DFT results

SrZn2 (space group Imma), at the r2SCAN equilibrium geometry, lattice constants ordered a < c < b | PBEsol + Boltzmann transport with a constant mean free path (remark: not checked against measurements) | Δρ_⊥/ρ_0 (orbital, averaged over three axes, Bλ = 100 T·nm) 3.2 % | Δρ_⊥/ρ_0 (orbital, averaged over three axes, Bλ = 1000 T·nm) 75 % | orbital LMR at B × MFP = 100 T nm (mean of three axes) 1.9 % | orbital LMR at B × MFP = 1000 T nm (mean of three axes) 25 %
interstitial H near the interface of amorphous SiO2 on amorphous InGaZnO4, 1.9 Å into the amorphous InGaZnO4 from interface 2, bonded to 1 O at charge +1, bonded to 1 O at charge -1, Fermi level at the VBM of amorphous InGaZnO4, against H2 molecules | r2SCAN (remark: one site in one model; the H stays a proton, with its electrons on the stack's own atoms; not checked against measurements) | E_form(q = 0) 1.15 eV | E_form(q = -1) 2.53 eV
amorphous indium gallium zinc oxide (In:Ga:Zn = 2:3:1 in atomic ratio) with interstitial chlorine, site where it sits as a chloride ion in charge state -1, Cl bonded to Zn at 2.39 Å and In at 2.92 Å, E_F at the CBM, relative to ½Cl2 | r2SCAN (remark: a learned potential made the glass; not checked against measurements; one site in one model) | E_form, charge state -1 -1.30 eV
amorphous InGaZnO4 (cooled at 270 K/ps), O atom (bonded to 1 In, 2 Ga and 1 Zn; to 1 In, 1 Ga and 1 Zn without the defect; 3.31 Å from the defect) at interstitial H (charge +1; as a hydroxyl; nearest metals Ga at 2.5 Å, In at 2.7 Å, Zn at 3.0 Å, In at 3.2 Å and Ga at 3.6 Å) | HSE06 on r2SCAN geometries (remark: such values missed their lab check; a learned potential made the glass) | ¹⁷O quadrupole coupling constant (C_Q) -4.57 MHz
Pt(111), with a quarter layer of O in fcc hollows (2×2), band of the symmetric Pt-O stretch of O bonded to three Pt (4 modes per cell), in-plane cell area of 1.1 nm² | r2SCAN+rVV10 | mean bond distance of the stretching bonds 2.019 Å | longitudinal interatomic force constant (Cartesian IFC) of the bond 9.4 eV/Å²
gas-phase reaction cyclo[CH2CH2CH2CHCH] → CpH + H2 | optB88-vdW//PBE0-D3(BJ) (remark: the same calculation in ωB97M-V missed its lab check on main-group barriers) | ΔH‡(298 K), single step 210.5 kJ mol⁻¹
a-InGaZnO (In:Ga:Zn = 2:2:1), O atom (bonded to 2 In, 1 Ga and 1 Zn at 1.84 to 2.34 Å), defect-free, melt-quenched sample 1 | r2SCAN (remark: such values missed their lab check; a learned potential made the glass) | ¹⁷O quadrupole coupling constant (C_Q) 3.39 MHz | quadrupolar asymmetry parameter η_Q 0.67
a-In-Ga-O (cation ratio In:Ga = 1:1), In atom (bonded to 4 O and 1 H; to 5 O without the defect; 1.92 Å from the defect) at interstitial H (charge -1; as H on metal; nearest metals Ga at 1.5 Å, In at 1.9 Å, In at 3.1 Å, Ga at 3.2 Å and Ga at 3.2 Å) | LAK on r2SCAN geometries (remark: such values missed their lab check, which had only other elements; a learned potential made the glass; usually not the lowest form at this charge) | C_Q(¹¹⁵In) -200 MHz
c-Si, Au_Si–H_i pair, charge +1, spin 1/2, about C1 symmetry, nucleus: Si with 4 Si at 2.36 to 2.37 Å, 3.8 Å from the atom with the most spin | HSE06 (remark: the isotropic part lacks core polarization) | smallest-magnitude principal value of the ²⁹Si hyperfine tensor -10.9 MHz | intermediate-magnitude principal value of the ²⁹Si hyperfine tensor -11.4 MHz | largest-magnitude principal value of the ²⁹Si hyperfine tensor -23.4 MHz
4H-SiC(0001) that is otherwise covered with H, reaction SiH4(g) → SiH3* + H* (dissociative adsorption) at two neighbouring top atoms (bare Si and bare Si), A = 0.98 nm² per surface cell | RPBE//r2SCAN+rVV10 (remark: not checked against measurements; its electronic state is in doubt) | E_rxn (product vs. separated reactants) -2.37 eV
bare ruthenium(0001), reaction [C4H9S]* + CoCp(CO)2 → C5H5* + [C4H9S]Co(CO)2 (CoCp(CO)2 = dicarbonyl(cyclopentadienyl)cobalt) at a full inhibitor layer of butanethiol (bound by BuSH → C4H9S* + ½ H2; 5.7 per nm²), A = 1.57 nm² per cell | optB88-vdW//r2SCAN+rVV10 (remark: not checked against measurements; a higher saddle may lie on the way; an inhibitor lifts off the surface, over an unknown barrier; from a constrained structure, not a true saddle; includes a rearrangement of the surface; other bonds change too; the products lie above the transition state; the top may be a constrained point on the way into the layer) | transition-state energy relative to the separated reactants 1.75 eV
β-Si3N4 (space group P63/m), Y on Si's site, charge +1, spin 1, about Cs symmetry | DD-PBE0 on HSE06 geometries (remark: such values missed their lab check; not corrected for spin contamination) | D_SS 37783 MHz | magnitude of the zero-field splitting parameter E (spin-spin contribution only) 256 MHz
a-InGaZnO (In:Ga:Zn = 2:1:1), Ga atom (bonded to 5 O; 3.65 Å from the defect) at interstitial H (charge +1; as a hydroxyl; nearest metals Ga at 2.5 Å, Zn at 2.6 Å, In at 2.7 Å, Zn at 2.8 Å and In at 3.0 Å) | r2SCAN (remark: not checked against measurements; a learned potential made the glass; includes a lasting rearrangement of the glass; without the cell's charged background, about 0.2 eV higher per unit of positive charge; with the core hole its sign may differ) | Ga 1s binding energy shift without final-state effects, relative to the Ga average in the defect-free film 0.54 eV | initial-state chemical shift of the Ga 1s XPS binding energy from the same atom's defect-free value 0.21 eV
interstitial O2 molecule in a-GaZnO with Ga:Zn = 2:1, void-adjacent site where it sits as triplet O2 in charge state 0, neither O bonded to a metal | HISS (remark: a learned potential made the glass; not checked against measurements, and a related check on crystals missed; one site in one model) | E_CBM - E(−2/0) 1.07 eV | E_CBM - E(−1/0) 1.04 eV | E_CBM - E(−2/−1) 1.10 eV
the reaction CH2NH* → CH2N* + H* on Si-terminated CoSi2(111) | RPBE//rev-vdW-DF2 (remark: not checked against measurements) | ΔE_rxn (species adsorbed separately) 0.07 eV
a-In-Ga-O (cation ratio In:Ga = 1:2), O atom (of a hydroxyl; neighbours In at 2.09 Å (which has 5 O), In at 2.15 Å (6 O); H at 0.977 Å; 0.98 Å from the defect) at an O vacancy holding two H (charge +2; as one H on metal and a hydroxyl; the missing O was bonded to 1 In and 2 Ga; nearest metals Ga at 1.8 Å, In at 2.1 Å, Ga at 2.2 Å, In at 3.3 Å and Ga at 3.6 Å) | r2SCAN (remark: not checked against measurements; a learned potential made the glass; the structure isn't a minimum in HSE06; without the cell's charged background, about 0.2 eV higher per unit of positive charge; with the core hole its sign may differ) | O 1s binding energy shift without final-state effects, relative to the O average in the defect-free film 0.05 eV | initial-state chemical shift of the O 1s XPS binding energy from the same atom's defect-free value 0.87 eV
Σ25 (430)[001] symmetric tilt grain boundary in rock-salt ZrN | LAK + Landauer transport (remark: the same calculation in r2SCAN missed its lab check on pure metals' clean boundaries; may depend on the cell's size) | AR 0.689 fΩ m² | mean reflection coefficient for electrons 43.8 % | ballistic Landauer conductance per unit area 0.6347 ×10¹⁵ S/m²
a-HfO2 (6.7 OH/nm²), reaction Hf(NEtMe)4 → HfC12H32N4(H)* (in which the surface's O-H bond parts, with what it took from the surface in brackets; Hf(NEtMe)4 = tetrakis(ethylmethylamido)hafnium) at a full inhibitor layer of bis(dimethylamino)dimethylsilane (bound by SiMe2(NMe2)2 + H* → SiC4H12N* + C2H7N; 1.7 per nm²), in-plane cell area 1.19 nm², pressure of the gas 10 Pa | transition-state theory on HSE06-D3(BJ)//r2SCAN+rVV10 (remark: not checked against measurements; one patch of a glass that a learned potential made; with estimated vibrations) | Arrhenius E_a of the reaction from the adsorbed state at 250 °C 0.54 eV | log10 of the forward rate constant from the adsorbed state (s⁻¹) at 250 °C 6.2 | log10 of the forward rate per site in s⁻¹ at 250 °C, ignoring the reverse reaction -0.3
water-induced Si–H bond rupture in Si(GeH3)(SiH3)2–H, a cluster model for SiGe, in aqueous solution, extra explicit H2O: 3, medium: pure water, mechanism: associative | ωB97M-V/SMD//B3LYP-D4 (remark: this method missed its lab check; in ωB97M-V/SMD it lies below a neighboring minimum, so is no barrier from that side) | Gibbs activation energy ΔG‡ of TS1 measured from the separate reactants (2 H transfers with formation of the Si-O bond, 25 °C) 110.5 kJ mol⁻¹
WS2 (3 layers, stacking AbA/CaC/AbA), bottom-up stacking notation, uppercase anions, clamped-ion calculation with symmetric dual-gate doping and 300 K carriers, vacuum potentials extrapolated to the plane halfway between the outermost atoms and taken as top minus bottom | rev-vdW-DF2 with spin-orbit coupling (remark: the same calculation in r2SCAN+rVV10 missed its lab check) | out-of-plane potential step at electron sheet concentration n_s = 3×10¹³ cm⁻² 0.0 mV
gas-phase dissociative electron attachment e⁻ + CuCp(CNMe) → Cu(CNMe) + Cp⁻, CNMe: methyl isocyanide | ωB97M-V//ωB97X-D3(BJ) (remark: not checked against measurements) | 0 K thermochemical threshold energy 1.95 eV
a-InGaZnO (In:Ga:Zn = 1:1:4), O atom (neighbours Ga at 1.82 Å (which has 3 O), Ga at 1.89 Å (4 O), Zn at 2.03 Å (5 O); 2.74 Å from the defect) at an O vacancy (charge +1; the missing O was bonded to 1 In, 1 Ga and 1 Zn; nearest metals Ga at 1.7 Å, In at 2.1 Å, Zn at 2.4 Å, In at 3.5 Å and In at 3.5 Å) | r2SCAN (remark: a learned potential made the glass; it may ionize in a larger cell; this form is never the stable one in HSE06) | integrated s spin density within the atom's PAW sphere 0.010 electrons | p-projected spin density integrated over the atomic PAW sphere 0.053 electrons
dissociation of adsorbed SiClCH3 into adsorbed SiCH3 and Cl on Cu(111) | harmonic transition-state theory on rev-vdW-DF2 (remark: this method missed its lab check on barriers) | log10 of the forward rate constant in s⁻¹ at 200 °C 9.4 | log10 of the forward rate constant in s⁻¹ at 300 °C 10.0 | log10 of the forward rate constant in s⁻¹ at 400 °C 10.3 | log10 of the reverse reaction rate per site in s⁻¹ at unit coverages and 300 °C 9.6
PtAl2 (space group Fm-3m), Pt_Al-V_Al pair | RPBE (remark: the same calculation in r2SCAN missed its lab check on diffusion in compounds; its lowest form is 2 × Al vacancy plus Pt interstitial) | effective E_f of the defect in stoichiometric material at 300 °C 3.57 eV